Calculated properties

With M06-SX, we obtain for ZnCdSSe in Cm, no. 8 (remark: doubtful: it includes the strain energy of another functional's geometry) a ΔE_mix vs. Cm Cd2SSe and Cm Zn2SSe of 10.56 meV/atom.